compound & symmetry & case & theory & remark & result \\
\hline
4H-SiC & P63mc & substitutional Ni impurity at the Si site, 4H polytype, charge -2, spin 1, on the hexagonal site of Si, about C3v symmetry, nucleus: Si with 4 C at 1.83 to 1.91 Å, 3.06 Å from the atom with the most spin, mean of 6 alike & r²SCAN on HSE06 geometries & - & net spin on the atom (in its Voronoi cell) 0.013 electrons \\
amorphous-phase HfO2, θ(F) = 6.7 nm⁻² & - & reaction HfI2* + 2 F* → Hf vacancy + HfF2I2(g) at a top Hf atom (originally bonded to 5 F and 1 O), 1.19 nm² slab cell & rev-vdW-DF2//r²SCAN+rVV10 & not checked against measurements; a state may be metastable; one patch of a glass that a learned potential made; the surface is metastable, as it has a lower form & desorption energy of the etch product 3.34 eV \\
AlEt3 adsorbed on bare monoclinic ZrO2(-111) & - & coverage 0.75 per nm², intact & r²SCAN+rVV10 & not checked against measurements; counts from the monomer, though the vapour can be largely dimers & adsorption energy (negative if bound) -2.63 eV \\
Rh & Fm-3m & Ge on Rh's site at the intrinsic stacking fault on (111) & DFT (r2SCAN) & - & Bader charge of Ge (on the site nearest the fault plane) 0.46 e; distance from Ge to its nearest atom (on the site nearest the fault plane) 2.677 Å; Bader charge of Ge (far from the fault) 0.46 e; distance from Ge to its nearest atom (far from the fault) 2.68 Å; relaxation volume (far from the fault) 0.3 Å³ \\
Cu_i in amorphous La2Hf2O7 & - & net charge +1, Fermi energy at midgap, cell average over ground-state sites & HSE06 on r²SCAN geometries & not checked against measurements; a learned potential made the glass & solution energy (against a free Cu atom) -2.39 eV \\
GaF3(01-12) + 1 GaF3 unit & - & reaction Ga(hfac)3* → Ga(hfac)3(g) at the added Ga atom (originally bonded to 6 F), 2.01 nm² slab cell & rev-vdW-DF2//r²SCAN+rVV10 & not checked against measurements; a state may be metastable & desorption energy of the etch product 1.56 eV \\
the gas-phase dissociative ionization e⁻ + V(CF3)Cl3 → V(CF3)Cl2 + Cl⁺ + 2 e⁻ & - & - & r²SCAN-D4//ωB97X-D3(BJ) & not checked against measurements & thermochemical threshold energy at 0 K 16.72 eV \\
gaseous SiCl3Br & - & name: bromotrichlorosilane & ωB97M-V without VV10//ωB97X-D3(BJ) & - & dipole moment 0.12 D; mean static electronic polarizability 12.6 Å³ \\
amorphous oxide with a metal composition of In:Ga:Zn = 2:3:1 & - & O atom (neighbours Ga at 1.86 Å (which has 3 O), Zn at 1.89 Å (3 O), In at 2.11 Å (5 O); 2.09 Å from the defect) at an O vacancy holding one H (charge +1; as H on metal; the missing O was bonded to 2 In, 1 Ga and 1 Zn; nearest metals Ga at 1.8 Å, In at 2.1 Å, Zn at 2.5 Å, In at 2.5 Å and In at 3.6 Å) & LAK ΔSCF on r²SCAN geometries & not checked against measurements; a learned potential made the glass; without the cell's charged background, about 0.2 eV higher per unit of positive charge & core-level O 1s binding-energy shift (relative to its element's mean in the defect-free film) 0.28 eV \\
cubic TiN & Fm-3m & substrate-free layer, 0.64 nm thick, parallel to the (100) plane, 3-monolayer film, J ∥ [001], 300 K & PBEsol on rescaled r²SCAN geometries & not checked against measurements & ballistic conductance per width (Fermi level shifted by -0.2 eV) 8.91 G₀/nm; ballistic conductance per width (Fermi level shifted by -0.1 eV) 8.98 G₀/nm; ballistic conductance per width (Fermi level shifted by +0.1 eV) 8.97 G₀/nm; ballistic conductance per width (Fermi level shifted by +0.2 eV) 9.14 G₀/nm \\
the aqueous cleavage of the Si-O bond of SiF3-OH by OH⁻ & - & 3 further explicit waters, etchant at 1 mol/L, associative path & ωB97M-V/C-PCM//B3LYP-D4 & this method missed its lab check; the change with temperature is unreliable & log10 of the Eyring rate per bond in s⁻¹ (80 °C, 1 mol/L of etchant) 1.9 \\
C2H5* + O* → CH3CH* + OH* step on the (111) surface of Mo & - & - & RPBE//rev-vdW-DF2 & - & activation barrier from the separately adsorbed reactants 0.96 eV \\
Ba3Rh4Ge16 & I4/mmm & r2SCAN structure & DFT (PBEsol) & - & product ρλ of resistivity and mean free path (constant mean free path, along a) 18.6 ×10⁻¹⁶ Ω m²; product ρλ of resistivity and mean free path (constant mean free path, along c) 34.2 ×10⁻¹⁶ Ω m²; product ρλ of resistivity and mean free path (constant mean free path, from the conductivity's mean over directions) 22.0 ×10⁻¹⁶ Ω m² \\
germanium (100) surface, initially bare with p(2×2) buckled dimers, with 9.4 × 10¹⁴ Br atoms/cm² adsorbed & - & removal of one surface atom as GeBr3(g), 1.28 nm² slab cell & RPBE//r²SCAN+rVV10 & not checked against measurements; a rebuilt layer, which a real surface needn't reach; an upper bound & removal energy (at the easiest site found, with any ligands taken from the surface) 0.42 eV \\
β-Ga2O3 & - & substitutional Ag impurity at the Ga site, 6-fold O-coordinated Ga site, mean distance 2.00 Å, total magnetic moment 0 μB for q = +2 and 1 μB for q = +1 & HISS & a lower electronic state was found; such values missed their lab check & vertical emission energy if radiative (electron capture at charge +2) 3.62 eV \\
amorphous In-Ga-Zn oxide (In:Ga:Zn = 1:1:4) & - & In atom (bonded to 5 O; 3.73 Å from the defect) at an O vacancy holding one H (charge -1; as H on metal; the missing O was bonded to 1 In, 1 Ga and 1 Zn; nearest metals Ga at 2.0 Å, In at 2.1 Å, Zn at 2.4 Å, In at 3.2 Å and Zn at 3.5 Å) & LAK on r²SCAN geometries & such values missed their lab check, which had only other elements; a learned potential made the glass; it may ionize in a larger cell; metals trap two of the electrons, and in HSE06 such forms are almost never as stable as charge +1; the sign means little, as η is near 1 & quadrupole coupling C_Q of ¹¹⁵In 193 MHz \\
Ni13In9 & C2/m & r2SCAN structure, axes b < c < a & DFT (r2SCAN) & - & mean Fermi velocity 3.40 ×10⁵ m/s \\
the aqueous cleavage of the Si-O bond of Si(OH)3-OAl(OH)3⁻ (a cluster model of a silicate of Al) by acid hydrolysis with H3O⁺ & - & 3 further explicit waters, etchant at 1 mol/L, associative path & PBE0-D3(BJ)/SMD//B3LYP-D4 & this method missed its lab check; in ωB97M-V/SMD it lies below a neighboring minimum, so is no barrier from that side; includes the metal's uptake of water; the metal may hold too few waters; forms with a further bridge, which can be much lower, were left out & Gibbs energy of the first transition state relative to the separated reactants (Si-O forms and H transfer, 25 °C) 41.6 kJ/mol; Gibbs energy of the third transition state relative to the separated reactants (Si-O breaks and H transfer, 25 °C) 42.9 kJ/mol \\
β-Si3N4 & - & substitutional Ge impurity at the Si site complexed with a substitutional P impurity at the Si site, charge -1, atom: Ge with 4 N at 1.82 to 1.86 Å, part of the defect & r²SCAN ΔSCF & such values missed their lab check & core-level Ge 2p binding-energy shift (relative to Ge on Si's site at charge 0) -0.44 eV; initial-state part of the Ge 2p shift (relative to Ge on Si's site at charge 0) -0.38 eV; final-state (screening) part of the Ge 2p shift (relative to Ge on Si's site at charge 0) -0.06 eV \\
transition state 2 of the Si(OH)3-OSi(OH)3 + HF2⁻ reaction in aqueous solution (Si–O scission, cluster model of SiO2) & - & 3 further explicit waters, etchant at 1 mol/L, associative path; at this point: H transfer & ωB97M-V/SMD//B3LYP-D4 & - & Si-O Wiberg bond order (bond to the leaving group) 0.40; intrinsic atomic orbital charge on the central Si 1.92 e; intrinsic atomic orbital charge on the leaving O -0.91 e \\
solid C8H20Sb2 (SMILES C[CH2][Sb]([CH2]C)[Sb]([CH2]C)[CH2]C) & - & molecular crystal, space group P-1, 2 formula units per primitive cell & r²SCAN-D4//rev-vdW-DF2 & the same calculation in rev-vdW-DF2 missed its lab check on differences between like compounds; the crystal's bond lengths may be wrong, to judge by measurements & static sublimation energy (no vibrations) 101.7 kJ/mol; sublimation enthalpy at 298 K 98.1 kJ/mol; D4 dispersion part of the static sublimation energy 57.8 kJ/mol \\
tetragonal BaMgSi & P4/nmm & cell and coordinates from the r²SCAN meta-GGA & r²SCAN with spin–orbit coupling & its Fermi surface is small, so slight doping could change this greatly & product ρλ of resistivity and mean free path (constant mean free path, along a) 129 ×10⁻¹⁶ Ω m²; product ρλ of resistivity and mean free path (constant mean free path, along c) 275 ×10⁻¹⁶ Ω m²; product ρλ of resistivity and mean free path (constant mean free path, from the conductivity's mean over directions) 156 ×10⁻¹⁶ Ω m² \\
CH2C(C)C(CH2)O/Ru(10-11) adsorption system & - & - & rev-vdW-DF2 & - & shortest bond from adsorbate C to surface Ru 2.12 Å; shortest bond from adsorbate O to surface Ru 2.09 Å; longest C-C bond length within the adsorbate 1.49 Å; C-O bond length within the adsorbate 1.37 Å \\
layer of Cl adatoms on RuSi(110) (CsCl structure, mixed Ru+Si termination) & - & slab cell with a surface area of 0.97 nm² & rev-vdW-DF2 & not checked against measurements & mean formation energy per adsorbate (8.2 per nm², against Cl2(g)) -1.56 eV; mean formation energy per adsorbate (9.3 per nm², against Cl2(g)) -1.49 eV; mean formation energy per adsorbate (10.3 per nm², against Cl2(g)) -1.34 eV; mean formation energy per adsorbate (12.3 per nm², against Cl2(g)) -1.09 eV \\